Calculated properties

Within r2SCAN on r2SCAN+rVV10 geometries, a C atom (in C3H8AlO2; bonded to 3 H and C; one of 2 alike) of the adsorbed product of the step O-AlMe(OiPr)* + H2O → O-Al(OH)(OiPr)* + CH4 (earlier: AlMe2(OiPr) monomer binds at O-H and loses Me as CH4) on (0001) face of hexagonal-phase La₂O₃ after hydroxylation, with OH at an areal density of 10.0 nm⁻² (adsorbed at a surface density of 0.83 × 10¹⁴ per cm²) (remark: one of several forms of this termination; the surface is metastable, as it has a lower form; the product may have lower forms) is found to have a Bader effective charge of carbon in the ground state of -0.01 e.
near-interface V_Ge in a SiO₂/Si₀.₇₅Ge₀.₂₅(110) stack (Si₀.₇₅Ge₀.₂₅ strained to the Si lattice) (interface 1, 2.9 Å into the Si₀.₇₅Ge₀.₂₅, site coordinated by 1 Ge and 3 Si, Fermi level at the valence-band maximum of Si₀.₇₅Ge₀.₂₅, relative to Ge) was studied in r²SCAN (remark: one site in one model; not checked against measurements), where its defect formation energy in charge state -1 equals 3.74 eV and its defect formation energy in charge state -2 equals 4.29 eV.
wurtzite AlN(0001) sandwiched between short-circuited Ru(0001) electrodes (8 cation planes thick, hcp Ru strained to fit the film, abrupt single-domain model, with 2/3 N added for each outermost cation at its top interface, at the top electrode) was studied in r2SCAN+rVV10 (remark: this method missed its lab check; includes any change in the interface's bonding), where its ferroelectric modulation of the electron barrier height (polarisation away from minus towards the electrode) equals -1.18 eV and its screening length λ_eff equals -0.038 angstrom.
The point defect Gaᵢ in GaP (M_tot = 0 μ_B at q = +1, M_tot = 1 μ_B at q = 0) was studied in HISS (remark: one charge is never the lowest (negative U); such values missed their lab check), where its lattice relaxation energy in charge state +1, starting from the relaxed structure of charge state 0 equals 1.06 eV.